Computed values

Q: What does r2SCAN+D3(BJ) give for a sheet of Zn2PBr (-1.5% uniaxial strain along a shortest lattice vector) (remark: doubtful)?
A: The EA is 3.64 eV.

Task: estimate the GGA-PBEsol result for KAlTe2 [I4/mcm] (+2% biaxial strain in the (001) plane).
Answer: ΔE vs. the undeformed cell 3.223 meV atom⁻¹ and average of the two in-plane principal stresses (tension taken as positive) 0.808 GPa